Computed values

We ran r2SCAN+rVV10 on a lone palladium adatom on monolayer WSe₂ (remark: this method missed its lab check on barriers) and found that its adatom migration barrier for hopping in the most favorable direction is 0.345 eV. When the overall reaction W(CH₃)₆(g) + 6 HCOOH(g) → W(s) + 12 CO(g) + 15 H₂(g) is calculated with CCSD(T) with measured sublimation enthalpies, the enthalpy of reaction at 298 K is 6.82 eV. When an O vacancy near the interface of GeO2 on Ge(110) (0.3 Å into the amorphous GeO2 from interface 1, at a site bonded to 2 Ge) is calculated with TASK (remark: one site in one model; the carrier is trapped on other atoms nearby; a charge may be bound only by the small cell; the same calculation in HSE06 missed its lab check), the effective electron correlation energy, U_eff, of the defect in charge state -1 is -3.17 eV. When a bilayer of MoSSe (S-Mo-Se from the bottom) on MoSSe (Se-Mo-S from the bottom) in AbA AbA stacking (+2% in-plane biaxial strain, sites labeled bottom to top, uppercase for anions and lowercase for cations) is calculated with LDA (remark: not checked against measurements), the E − E(AbA BcB) is 84.04 meV per unit cell and the interlayer separation measured between the facing planes of atoms is 3.622 Å. When W interstitial in a-Zr₂Al₂O₇ (total charge +3, EF halfway between the band edges, sample mean over cells with the metal at each cell's lowest-energy site) is calculated with r2SCAN+rVV10 on r2SCAN geometries (remark: not checked against measurements; a learned potential made the glass), the dissolution energy relative to bulk W is 1.93 eV and the solution energy with a gas-phase W atom as reference is -6.42 eV. When an H atom (neighbours Ga at 1.61 Å (which has 3 O), In at 2.07 Å (4 O); nearest O at 2.46 and 2.53 Å) at an O vacancy holding one H (charge 0; as H on metal; the missing O was bonded to 2 In and 2 Ga; nearest metals In at 1.8 Å, Ga at 2.1 Å, In at 2.5 Å, Ga at 2.9 Å and In at 3.0 Å) in amorphous oxide of In and Ga in the atomic ratio 2:1 is calculated with r2SCAN (remark: a learned potential made the glass; it may ionize in a larger cell; this form is never the stable one in HSE06), the atomic s spin population ρs in the PAW sphere is 0.027 electrons. When an O vacancy with added H near the interface of amorphous HfO2 on amorphous SiO2 (2.7 Å into the amorphous HfO2 from interface 1) is calculated with HSE06 (remark: one site in one model; a metastable level; the passivant doesn't stay bonded at the defect; this method missed its lab check), the E(+2/+1) − EV, with EV of amorphous HfO₂ is 1.55 eV. We ran r2SCAN+rVV10 on W(CO)6 adsorbed on θ-TaN(0001), with a full layer of NH in the places of the next N (coverage 1.12 per nm², intact) (remark: not checked against measurements; an idealized termination) and found that its adsorption energy E_ads (negative = exothermic) is -0.47 eV. When the reaction Ti(CH3)2Cp2(g) + 2 SiH3CH3(g) → TiSi2(s) + 14/3 CH3CCH(g) + 14/3 H2(g) is calculated with optB88-vdW//rev-vdW-DF2 (remark: this method missed its lab check, putting depositions too far uphill), the reaction energy (electronic) is 8.80 eV, the Gibbs free energy of reaction at 200 °C and 1 bar partial pressure of each gas is 3.74 eV, the Gibbs free energy of reaction at 300 °C and 1 bar partial pressure of each gas is 2.83 eV and the Gibbs free energy of reaction at 400 °C and 1 bar partial pressure of each gas is 1.91 eV. When an O vacancy with added S near the interface of amorphous La2O3 on amorphous SiO2 (0.5 Å into the amorphous La2O3 from interface 1) is calculated with HISS (remark: one site in one model; a metastable level in HSE06; includes a wider rearrangement of the stack; the same calculation in HSE06 missed its lab check), the E(+2/+1) − EV, with EV of amorphous La₂O₃ is 2.98 eV. When the etch step F2(g) → 2 F (together on the site's own Ge), with the surface's Ge-Ge and Ge-Ge parted, and Ge-Ge formed (the first reaction of F2 near the Ge-H end group's bond of (*Ge)(*GeH)2GeH) on hydrogen-terminated germanium (110) with one Ge-H bond per top-layer atom (computational cell spanning 1.36 nm² in the surface plane) is calculated with rev-vdW-DF2//r2SCAN+rVV10 (remark: not checked against measurements), the E(product) − E(separated reactants) is -5.09 eV. We ran LAK on r2SCAN geometries on an O atom (bonded to 3 Ga; 3.70 Å from the defect) at interstitial H (charge +1; as a hydroxyl; nearest metals Ga at 2.5 Å, Ga at 2.6 Å, Ga at 2.6 Å, Ga at 2.7 Å and Ga at 3.3 Å) in amorphous oxide of Ga and Zn in the atomic ratio 5:1 (remark: such values missed their lab check; a learned potential made the glass; includes a lasting rearrangement of the glass) and found that its C_Q(¹⁷O) is 4.68 MHz. We ran a mean-field microkinetic model on RPBE//rev-vdW-DF2 (worse than guessing on published processes) on thermal ALD Ir on Ir(100) (metal precursor Ir(MeCp)(COD), reactant gas NH₃) (doses: 10 Pa for 2 s then 100 Pa for 10 s, with 5 s purges, cod: 1,5-cyclooctadiene) (remark: this model missed its lab check; the model has no sink for the precursor's carbon, so any that stays limits growth; no growth of Ir; that may be false, as this functional puts deposition too far uphill) and found that its net Ir loading per cycle at T = 100 °C is 0.00 atoms/nm², its net Ir loading per cycle at T = 200 °C is 0.00 atoms/nm², its net Ir loading per cycle at T = 300 °C is 0.00 atoms/nm² and its net Ir loading per cycle at T = 400 °C is 0.00 atoms/nm². When Co(CO)3(NO) adsorbed on Si-terminated CoSi2(111) precovered with 5.4 I per nm² (1.12 nm² cell) is calculated with optB88-vdW//rev-vdW-DF2 (remark: the same calculation in rev-vdW-DF2 missed its lab check on clean surfaces), the E_ads (negative if bound) is -0.44 eV and the change in adsorption energy relative to the clean surface (positive = weaker binding) is 0.07 eV. When B on Ga's site next to interstitial Li in wurtzite GaN (space group P63mc) (charge +1, atom: B with 4 N at 1.58 to 1.78 Å and 1 Li at 2.11 Å, part of the defect) is calculated with PBEsol ΔSCF on r2SCAN geometries (remark: such values missed their lab check, which had only other elements), the B 1s core-level shift with respect to B_Ga in the 0 charge state is 0.57 eV. We ran ωB97M-V/SMD//B3LYP-D4 on silicon nitride Si-N scission by HF₂⁻ with NH₄⁺ (aqueous, cluster model Si(NHSiH₃)(NH₂)₂-NHSiH₃) (associative mechanism, 3 additional explicit waters, preformed etchant complex at 1 mol/L) (remark: this method missed its lab check) and found that its ΔGRC relative to isolated reactants (T = 25 °C) is 16.4 kJ mol⁻¹, its relative Gibbs energy of TS1 (Si-F formation, 25 °C, separated reactants taken as zero) is 17.1 kJ mol⁻¹, its relative free energy ΔG of the adduct IM1 at 25 °C (separated reactants taken as zero) is -44.6 kJ mol⁻¹, its ΔG of TS2 vs. separated reactants (H transfer, 25 °C) is -24.6 kJ mol⁻¹, its Gibbs free energy of the second intermediate (adduct) relative to the separated reactants at 25 °C is -29.3 kJ mol⁻¹ and its ΔG‡ for Si-F bond formation via TS3 measured from the separated reactants at 25 °C is -3.8 kJ mol⁻¹. When gaseous MoCp(OMe)2 (name: (cyclopentadienyl)dimethoxomolybdenum) is calculated with binary-encounter-Bethe (BEB) theory on G0W0 levels//ωB97X-D3(BJ) (remark: not checked against measurements), the total electron-impact ionization cross section at 8 eV is 0.760 Å², the total electron-impact ionization cross section at 10 eV is 1.70 Å², the total electron-impact ionization cross section at 12 eV is 3.41 Å², the total electron-impact ionization cross section at 15 eV is 6.34 Å², the total electron-impact ionization cross section at 20 eV is 12.3 Å² and the total electron-impact ionization cross section at 30 eV is 20.7 Å². When perovskite-structured NaTaO₃ ((110) film at +2% biaxial strain, space group Pna21) is calculated with r2SCAN+rVV10 (remark: not checked against measurements), the O character of the VBM is 0.99, the Ta weight at the conduction band minimum (CBM) is 0.95 and the O weight at the conduction band minimum (CBM) is 0.05. We ran PBEsol on HSE06 geometries on a regular Si-Si bond with added O (charge 0; 1.5 Å into the Si from the interface; nearest its centre are O at 0.4 Å, Si at 1.5 Å and Si at 1.5 Å) in a stack of (001)Si/SiO₂ structure (model no. 3) (remark: atoms' shifts narrowly missed their lab check; one small model of the interface) and found that its defect-induced Si 2p core-level binding energy shift (initial-state approximation, single atom at 3.7 Å from the defect centre, higher-valued of 2 groups there) is 0.17 eV, its initial-state Si 2p binding energy shift due to the defect, for a single atom 3.8 Å from the defect centre is 0.11 eV, its initial-state Si 2p binding energy shift due to the defect, for a single atom 3.9 Å from the defect centre is 0.11 eV, its initial-state Si 2p binding energy shift due to the defect, for a single atom 4.0 Å from the defect centre is 0.06 eV, its initial-state Si 2p binding energy shift due to the defect, for a single atom 4.1 Å from the defect centre is 0.13 eV and its initial-state O 1s binding energy shift due to the defect, for a single atom 4.5 Å from the defect centre is 0.00 eV. We ran harmonic transition-state theory on RPBE//rev-vdW-DF2 on the reaction Rh(acac)(cod)* → Rh(cod)* + acac* on Rh(211) precovered with 7.3 CO per nm² (1.78 nm² cell, acac: acetylacetonate, cod: 1,5-cyclooctadiene) (remark: no saddle, and the path may rise further; may be too fast, as any rise to the separated fragments isn't counted; the reactant is unbound in this method, so this means little) and found that its lg(k_fwd/s⁻¹) at 200 °C is 6.8, its lg(k_fwd/s⁻¹) at 300 °C is 7.8 and its lg(k_fwd/s⁻¹) at 400 °C is 8.5. We ran ωB97X-D3(BJ) on the first-order saddle point on the gas-phase ligand-exchange pathway from NbI₅ + BCl₃ to NbClI₄ + BCl₂I (S = 0 pathway, step 1 of 2) and found that its B–I distance (bond formed in the reaction) is 2.69 Å and its bond order (Mayer) of the B–I bond formed on going from reactants to products is 0.36. When B_Si-Te_Si in elemental silicon (charge 0, spin 1/2, about Cs symmetry, nucleus: Si with 4 Si at 2.36 Å, 8.13 Å from the atom with the most spin) is calculated with HSE06 (remark: the cell is far too small for this state; sensitive to the k-mesh), the integrated spin magnetization in the atom's Voronoi volume is 0.005 electrons, the s contribution to the site's PAW-sphere spin magnetisation is 0.002 electrons and the p-projected spin magnetization within the atom's PAW sphere is 0.001 electrons. When the etch step *OH + *OH → *O + H2O(g) (H2O forming from OH and a neighbouring OH; once the site has reacted with 2 HBr) on pristine (101) facet of anatase TiO₂ (computational cell spanning 1.16 nm² in the surface plane) is calculated with RPBE//r2SCAN+rVV10 (remark: not checked against measurements; the initial surface may have a lower form), the reaction energy ΔE with the products at infinite separation is 0.58 eV and the ΔEr with products still adsorbed is 0.38 eV. We ran r2SCAN molecular dynamics on the recoil ejection of Br from the surface of β-Si3N4(0001) with 6.0 NH2 and 6.0 NH per nm², then modified (NH2 replaced by Br: 0.7 per nm²) (Br bonded to 1 surface Si atom and 0.28 Å lower than the highest atom, initial velocity along the outward normal, 1.50 nm² supercell, T = 0 K) (remark: not checked against measurements; it probably comes clear as an ion, and the cost of making it neutral is counted; from the kinematics of one elastic head-on hit from behind, so not a sputtering threshold) and found that its lowest helium-ion bombardment energy capable of producing the threshold recoil is 32.0 eV, its lowest neon-ion bombardment energy capable of producing the threshold recoil is 9.02 eV, its lowest argon-ion bombardment energy capable of producing the threshold recoil is 6.54 eV, its lowest krypton-ion bombardment energy capable of producing the threshold recoil is 5.81 eV, its lowest xenon-ion bombardment energy capable of producing the threshold recoil is 6.18 eV and its critical electron-beam energy for recoil ejection is 180 keV. When a C atom (in C8H22N2Si; bonded to 3 H and C; C-C 1.53 Å) of reacted SiH2(NHtBu)2 (turned into C8H23N2Si (with H from the slab, on Ru)) on Ru(0001) with one fcc-bound H atom per top-layer Ru atom (at a coverage of 0.63/nm²) is calculated with r2SCAN on r2SCAN+rVV10 geometries (remark: other products may be lower; the hole is probably overscreened in this small cell), the Bader charge of C with the core hole (hole charge included) is -1.11 e and the change in adsorbate Bader electron population from the ground state to the core-hole state (overestimates electron transfer) is 0.34. We ran RPBE on r2SCAN geometries on Pt on Ru's site in Ru2Al3 (space group I4/mmm) (rich limits set by the pure elements or spontaneous vacancies, ignoring other compounds) (remark: not checked against measurements) and found that its Pt impurity formation energy in the Ru-rich limit, referenced to bulk Pt is -0.84 eV and its Pt impurity formation energy in the Al-rich limit, referenced to bulk Pt is -2.52 eV. When a Mo_C center in silicon carbodiimide nitride (space group Aea2, orthorhombic) is calculated with G0W0@r2SCAN + r2SCAN relaxation energies (remark: less sure for a partly filled d or f shell; the host's gap may be too narrow; not converged with the cell's size; not checked against measurements), the transition level ε(+2/+1) measured from the VBM is 2.01 eV and the transition level ε(-1/-2) measured from the VBM is 4.77 eV. When N on C's site next to O on C's site in 4H-SiC (space group P63mc) (on the hexagonal site of C and the quasi-cubic site of C, net spin 1 μB at charge 0 and 0 μB at charge -1, in a metastable form at charge 0) is calculated with HISS (remark: one charge is never the lowest (negative U); it has rearranged away from the named sites; such values missed their lab check), the lattice relaxation energy in charge state 0, starting from the relaxed structure of charge state -1 is 0.67 eV. When O at an interstitial site in low-density amorphous InGaZnO₄, ρ = 5.24 g cm⁻³ (at a site where it rests at charge 0 as a peroxide ion, with O bonded to Ga at 1.91 Å, Ga at 1.95 Å, and O bonded to In at 2.17 Å) is calculated with r2SCAN (remark: a learned potential made the glass; not checked against measurements, and a related check on crystals missed; one site in one model), the transition level ε(0/-2) measured from the VBM is 0.56 eV. When the first intermediate in the aqueous cleavage of the Ge-Ge bond of Ge(OH)-Ge at a corner of a ten-atom cage cut from germanium and capped with H, as on a (111) face (a cluster model of germanium) by HF (3 further explicit waters, etchant at 1 mol/L, associative path; at this point: adduct) is calculated with ωB97M-V/SMD//B3LYP-D4, the WBI of the Ge–Ge bond to the leaving group is 0.86, the intrinsic atomic orbital (IAO) charge on the Ge center is 0.56 e, the charge of the departing Ge atom in the intrinsic atomic orbital basis is 0.04 e and the Wiberg bond index (WBI) for the new Ge-F bond is 0.27. We ran LAK on r2SCAN geometries on an O atom (bonded to 4 In at 2.07 to 2.32 Å) in amorphous phase of In-Ga-Zn-O with 3:2:1 cation stoichiometry (quenched sample no. 3, free of defects) (remark: such values missed their lab check; a learned potential made the glass) and found that its C_Q(¹⁷O) is 2.54 MHz. We ran PBEsol on HSE06 geometries on a vacancy of O next to a vacancy of O in β-Ga2O3 (space group C2/m) (charge +1, spin 1/2, on the O site with 3 Ga at a mean 1.91 Å and the O site with 3 Ga at a mean 1.87 Å, about C1 symmetry, nucleus: Ga with 2 O at 1.90 to 1.92 Å and 1 Ga at 2.56 Å, with the most spin) (remark: this charge is never the stable one; the sign means little, as η is near 1) and found that its ⁶⁹Ga quadrupole coupling constant is 44.9 MHz.